Calculated properties

With GGA-PBEsol, we obtain for TiAlTa2C4 [P2/m] a formation energy of -0.50 eV/atom. Calculations on SrBa3S4 [P4/mmm] with DFT-LDA (remark: doubtful: it includes the strain energy of another functional's geometry) yield a formation energy of -2.21 eV/atom. Calculations on Zr6RuAlC4 [P-6m2] with PET-MAD-S 1.6 (machine-learned potential) yield a formation energy of -0.82 eV/atom. Calculations on ZrZn2Ge [P4/mmm] with PET-MAD-S 1.6 (machine-learned potential) yield a formation energy of -0.47 eV/atom.